Computed values

PBEsol predicts that cleavage through a sheet of Bi on Co sites in the (0001) plane of Co (space group P63/mmc) (4.78 Bi per nm² or 1 per 4 primitive cells of the plane, neutral cell, cut between atomic planes 1.98 Å apart, with Bi on the relaxed surface after cleaving) has a workfunction (of the face with Bi) of 4.03 eV.
LDA on rescaled PBEsol geometries predicts that the (12 5 5) surface of W (space group Im-3m) (unreconstructed, vicinal to (211)) (remark: not checked against measurements) has a workfunction of 4.50 eV.
r2SCAN predicts that (0001) cleavage through a layer of substitutional Mn on Ru sites in hexagonal ruthenium (Ru) (space group P6_3/mmc) (3.95 Mn atoms/nm² (1 per 4 primitive surface cells), charge-neutral supercell, cleaved between atomic layers 2.13 Å apart, Mn on the relaxed cleavage surface) (remark: r2SCAN probably overstates the clean faces' magnetism) has a workfunction (of the face with Mn) of 4.80 eV.
r2SCAN+rVV10 predicts that a one-atom-thick Ru film lattice-matched to Pt(111) (remark: the slab's magnetism may be an artefact; the added element's arrangement is assumed) has a workfunction of 5.28 eV.